Q: What does DD-r2SCANH give for the neutral point defect V_Mn in monoclinic lithium manganese fluoride (Li₂MnF₅) (C2/c) (32-atom simulation cell)?
A: The calculated widest gap near the Fermi level is 5.222 eV, the calculated gap between filled and empty levels is 5.222 eV, the net spin moment of the cell is 3 μB and the largest spin moment on one atom is 2.729 μB.

Task: estimate the PBEsol result for MoCoNi2Si5 (I-4m2).
Answer: density of states within about 0.2 eV of the Fermi level 0.419 states/eV per atom, shear modulus (Hill average) 74.24 GPa, Young's modulus (Hill average) 196.9 GPa, elastic constant C11 316.9 GPa, elastic constant C12 112.7 GPa and elastic constant C13 138.6 GPa

Q: What does LDA give for the point defect Ge_Si in monoclinic SiS₂ (P2₁/c) (1 in every 12 substituted)?
A: The calculated widest gap near the Fermi level is 2.694 eV and the calculated gap between filled and empty levels is 2.694 eV.

Task: estimate the rVV10 result for monoclinic Nb₂Mo₂S₃Se₅ (Cm).
Answer: density of states within about 0.4 eV of the Fermi level 0.411 states/eV per atom

Task: estimate the r²SCAN result for the point defect Ta_Ca in cubic calcium aluminum oxide (Ca₃AlO) (Pm3̄m) (1 in every 24 substituted) (remark: doubtful).
Answer: density of states within about 0.4 eV of the Fermi level 0.414 states/eV per atom

Q: What does r2SCAN+D3(BJ) give for triclinic Rb₁₂Zn₆PTe₁₁ (P1)?
A: The largest spin moment on one atom is 0.461 μB.

Q: What does PBEsol give for tetragonal intermetallic Nb₂WMo (P4/mmm)?
A: The bulk modulus is 241 GPa.

Q: What does PBEsol give for the point defect Sn_In (next to 2 As and 2 Te) in tetragonal AgIn₃As₂Te₂ (P4̄m2) (1 in every 12 substituted) (remark: doubtful)?
A: The net spin moment of the cell is 0.213 μB and the largest spin moment on one atom is 0.026 μB.

Q: What does r²SCAN give for Cu substituting for Zn (site 1 of 3) in MgZnSSe (Cm) (1 in 9)?
A: The lattice constant a is 14.83 Å, the lattice constant b is 4.004 Å, the lattice constant c is 9.501 Å, the mean distance from the doped site to its 4 nearest neighbours is 2.392 Å and the change in volume per atom is -0.470 %.

Q: What does PET-OMAD-S (machine-learned potential) give for the point defect As_Ge (next to 2 Ge and 2 Sn) in monoclinic tin germanide (SnGe) (Cm) (1 in every 18 substituted)?
A: The substitution energy is 0.13 eV.

Task: estimate the LDA result for the (100) face of orthorhombic GeO₂ (Pnma) (7.2 Å thick layer).
Answer: ionization energy 6.74 eV

Q: What does HSE06 give for a (110) film of Mn2As (about 8 Å thick, with Cu for the outermost Mn)?
A: The calculated band gap is 0.00 eV.

Q: What does PBEsol give for cubic intermetallic Pd₇AuNi₄Zn₄ (Fd3̄m) (large pair separation)?
A: The shortest distance between the two Au atoms is 5.165 Å.

Task: estimate the r2SCAN+SOC result for the (101̄0) face of hexagonal magnesium copper antimonide (MgCuSb) (P6₃mc) (3.7 Å thick layer).
Answer: work function 4.48 eV

Task: estimate the SOGGA result for the point defect Pd_Cu (12-fold site) in rhombohedral intermetallic Cu₇Al₆ (R3̄m) (1 in every 28 substituted) (remark: doubtful).
Answer: density of states within about 0.4 eV of the Fermi level 0.305 states/eV per atom

Task: estimate the PBEsol result for the (100) face of monoclinic indium aluminum phosphide (In₂Al₃P₅) (C2) (13.3 Å thick layer).
Answer: electron affinity 3.60 eV

Task: estimate the LDA result for the point defect S_N in cubic calcium zinc nitride (Ca₃ZnN) (Pm3̄m) (1 in every 8 substituted).
Answer: density of states within about 0.4 eV of the Fermi level 0.682 states/eV per atom

Q: What does PBEsol give for the (100) face of monoclinic intermetallic Pd₄CuIn (C2/m) (12.5 Å thick layer)?
A: The calculated band gap is 0.00 eV.

Task: estimate the PET-OMat-S (machine-learned potential) result for the (110) face of cubic intermetallic Nb₂VW (Fm3̄m) (6.7 Å thick layer).
Answer: surface energy 2.33 J/m²

Q: What does r²SCAN give for orthorhombic tantalum tungsten germanide (Ta₂WGe₆) (C222)?
A: The lattice constant a is 4.912 Å, the lattice constant b is 8.585 Å and the lattice constant c is 6.705 Å.

Task: estimate the r2SCAN+SOC result for the (11-20) surface of TaWC2 (P-6m2) (5.9 Å film).
Answer: calculated band gap 0.00 eV

Task: estimate the TM result for the (110) surface of IrInO4 (I41md) (9.3 Å film) (remark: doubtful: the gap is so narrow that the bands may be crossed or inverted).
Answer: calculated smallest direct gap 0.099 eV

Task: estimate the HSE06 result for the (110) face of orthorhombic Ca₂CdAsBi (Cmc2₁) (8.6 Å thick layer).
Answer: calculated band gap 0.79 eV

Task: estimate the evGW@r2SCAN result for monoclinic In₄Al₃P₅Sb₂ (Cm).
Answer: calculated widest gap near the Fermi level 1.249 eV and calculated gap between filled and empty levels 1.249 eV